formula; symmetry; case; method; remark; result
intermetallic Y3Zn4Al7; C2/m; gallium incorporated on the zinc sublattice (9-fold site), 1 in every 12 substituted; r2SCAN+SOC; doubtful: it includes the strain energy of another functional's geometry; energy of substitution -0.1 eV
Ga2In3As4Sb; Cm; (010) slab, 4.2 Å thick film; HISS; -; calculated smallest valence-to-conduction band gap at the same k-point 2.425 eV
BaAgZn2; R-3m; neutral Zn-on-Ag antisite, 32-atom cell; r2SCAN+SOC; -; density of states within about 0.4 eV of the Fermi energy 0.623 states/eV per atom
ZrTeS4; P2/m; 2D sheet, 3 ML; optB86b-vdW; -; EA 4.9 eV